- amorphous SiO<sub>2</sub> surface bearing 4.1 OH groups per nm², reaction C7H18NO2Si* + H* → C3H9N + C4H10O2Si* at a full inhibitor layer of (3-aminopropyl)triethoxysilane (bound by APTES + H* → SiC7H18NO2* + C2H6O; 1.4 per nm²), 1.45 nm² cell: transition-state theory on optB88-vdW//r2SCAN+rVV10 (remark: r2SCAN+rVV10 missed its lab check on layers' densities and losses; one patch of a glass that a learned potential made; the slab has a lower form) lg(k<sub>des</sub>/s⁻¹) for gaseous product desorption, T = 250 °C 11.3